First-principles data

According to LDA, Bi1 Pt1 Sb1 (001) (#198) (13.2 Å thick film) has an E<sub>vac</sub> − E<sub>F</sub> of 4.61 eV.
At the PBEsol level, Ge4 Ni4 Ti1 Zr3 (#215) shows a CBM effective mass of 0.71 m_e.